{"formula": "one Pt atom on free-standing monolayer 1H-MoS2 with O in place of one S of the upper face", "xc": "HSE06+rVV10 on r2SCAN+rVV10 geometries", "remark": "not checked against measurements", "barrier to pass through the sheet from where it lands (from above) [eV]": 4.21, "barrier to pass through the sheet from where it lands (from below) [eV]": 4.43}
{"formula": "Pt adatom on free-standing O-doped 1H-MoSe2 monolayer (one upper-face Se replaced by O)", "xc": "r2SCAN+rVV10", "remark": "not checked against measurements", "barrier to pass through the sheet from where it lands (from above) [eV]": 1.98, "barrier to pass through the sheet from where it lands (from below) [eV]": 2.27}
{"formula": "single Pt atom on unsupported monolayer hexagonal BN with one B vacancy at 4% equibiaxial tensile strain", "xc": "rev-vdW-DF2 on r2SCAN+rVV10 geometries", "remark": "not checked against measurements; leaving the opening costs more", "barrier to pass through the sheet from where it lands [eV]": 0.78}
{"formula": "one calcium atom on a suspended hexagonal BN single layer with a four-atom nanopore centred on a missing N site, its three neighbours also missing", "xc": "r2SCAN+rVV10", "remark": "not checked against measurements; the atom falls into the opening, which then holds it; leaving the opening costs more", "barrier to pass through the sheet from where it lands [eV]": 0.00}
{"formula": "In single atom + V_Te(top) in free-standing 1H-MoTe2 monolayer", "xc": "HSE06+rVV10 on r2SCAN+rVV10 geometries", "remark": "not checked against measurements; assumes that the spin changes freely", "barrier to pass through the sheet from where it lands (from above) [eV]": 3.93, "barrier to pass through the sheet from where it lands (from below) [eV]": 2.76}
{"formula": "W adatom on free-standing N-doped monovacancy graphene, with the 3 atoms around the C vacancy replaced by N", "xc": "r2SCAN+rVV10", "remark": "not checked against measurements; a trap on the path costs more to leave; leaving the opening costs more", "barrier to pass through the sheet from where it lands [eV]": 2.37}
{"formula": "Zr adatom on substrate-free graphene with a V2 (divacancy) defect", "xc": "RPBE on r2SCAN+rVV10 geometries", "remark": "not checked against measurements; leaving the opening costs more", "barrier to pass through the sheet from where it lands [eV]": 2.20}
{"formula": "one W atom on free-standing monolayer 1H-WSe2 with two neighbouring empty Se columns", "xc": "HSE06+rVV10 on r2SCAN+rVV10 geometries", "remark": "not checked against measurements; leaving the opening costs more", "barrier to pass through the sheet from where it lands [eV]": 1.07}
{"formula": "one K atom on free-standing graphene with a four-atom hole (one C and its three neighbours) whose 6 rim atoms each carry one H", "xc": "r2SCAN+rVV10", "remark": "not checked against measurements", "barrier to pass through the sheet from where it lands [eV]": 1.45}
{"formula": "pristine monolayer hexagonal BN (h-BN), free-standing, with a single lithium atom on it", "xc": "HSE06+rVV10 on r2SCAN+rVV10 geometries", "remark": "not checked against measurements", "barrier to pass through the sheet from where it lands [eV]": 6.85}
{"formula": "lone H atom on a single substrate-free layer of pristine 2D h-BN", "xc": "r2SCAN+rVV10", "remark": "r2SCAN+rVV10 missed the one such barrier measured; bonds of the sheet break open; the atom probably desorbs more easily than it passes", "barrier to pass through the sheet from where it lands [eV]": 2.98}
{"formula": "one Ir atom on free-standing pristine monolayer GaSe", "xc": "r2SCAN+rVV10", "remark": "not checked against measurements; may not be converged; a trap on the path costs more to leave; assumes that the spin changes freely; this method shows no barrier at that structure", "barrier to pass through the sheet from where it lands [eV]": -0.03}
{"formula": "single Bi atom on freestanding pristine monolayer NbS2 in the 1H phase", "xc": "RPBE on rev-vdW-DF2 geometries", "remark": "not checked against measurements", "barrier to pass through the sheet from where it lands [eV]": 5.14}
{"formula": "Co adatom on freestanding pristine 1H-WSe2 monolayer, biaxially stretched by 6%", "xc": "RPBE on r2SCAN+rVV10 geometries", "remark": "not checked against measurements; may not be converged; a trap on the path costs more to leave; assumes that the spin changes freely; this method shows no barrier at that structure", "barrier to pass through the sheet from where it lands [eV]": -0.09}
{"formula": "Pt single atom + V_S(top) in free-standing 1H-TaS2 monolayer", "xc": "RPBE on rev-vdW-DF2 geometries", "remark": "not checked against measurements; from below, a trap on the path costs more to leave", "barrier to pass through the sheet from where it lands (from above) [eV]": 2.87, "barrier to pass through the sheet from where it lands (from below) [eV]": 1.13}
{"formula": "Al adatom on freestanding pristine 1H-WSe2 monolayer, biaxially stretched by 2%", "xc": "HSE06+rVV10 on r2SCAN+rVV10 geometries", "remark": "not checked against measurements; the saddle is unconfirmed", "barrier to pass through the sheet from where it lands [eV]": 1.75}
{"formula": "Sr/1H-MoS2 free-standing monolayer with two adjacent top-face S monovacancies (one Sr atom)", "xc": "rev-vdW-DF2 on r2SCAN+rVV10 geometries", "remark": "not checked against measurements", "barrier to pass through the sheet from where it lands (from above) [eV]": 7.84, "barrier to pass through the sheet from where it lands (from below) [eV]": 6.97}
{"formula": "one copper atom on an unsupported 1T-phase HfS2 monolayer with one sulfur vacancy on the upper side", "xc": "rev-vdW-DF2 on r2SCAN+rVV10 geometries", "remark": "not checked against measurements", "barrier to pass through the sheet from where it lands (from above) [eV]": 1.60, "barrier to pass through the sheet from where it lands (from below) [eV]": 0.60}
{"formula": "W/1H-MoS2 free-standing monolayer with two adjacent top-face S monovacancies (one W atom)", "xc": "rev-vdW-DF2 on r2SCAN+rVV10 geometries", "remark": "not checked against measurements; from below, a trap on the path costs more to leave; assumes that the spin changes freely; leaving the opening costs more; this method shows no barrier at that structure", "barrier to pass through the sheet from where it lands (from below) [eV]": -0.01}
{"formula": "single Pb atom on freestanding pristine monolayer MoS2 in the 1H phase", "xc": "RPBE on r2SCAN+rVV10 geometries", "remark": "not checked against measurements; assumes that the spin changes freely", "barrier to pass through the sheet from where it lands [eV]": 7.41}
{"formula": "single Bi atom on freestanding pristine monolayer MoTe2 in the 1H phase", "xc": "HSE06+rVV10 on r2SCAN+rVV10 geometries", "remark": "not checked against measurements; assumes that the spin changes freely", "barrier to pass through the sheet from where it lands [eV]": 2.71}
{"formula": "one gold atom on an unsupported 1T-phase ZrS2 monolayer with one sulfur vacancy on the upper side", "xc": "HSE06+rVV10 on r2SCAN+rVV10 geometries", "remark": "not checked against measurements", "barrier to pass through the sheet from where it lands (from above) [eV]": 2.71, "barrier to pass through the sheet from where it lands (from below) [eV]": 0.21}
{"formula": "one Ru atom on free-standing monolayer 1T-HfS2 with two S vacancies, one in each face and as close as they can be", "xc": "r2SCAN+rVV10", "remark": "not checked against measurements; leaving the opening costs more", "barrier to pass through the sheet from where it lands [eV]": 1.66}
{"formula": "single In atom on defective monolayer h-BN (free-standing, single B vacancy)", "xc": "rev-vdW-DF2 on r2SCAN+rVV10 geometries", "remark": "not checked against measurements; leaving the opening costs more", "barrier to pass through the sheet from where it lands [eV]": 1.35}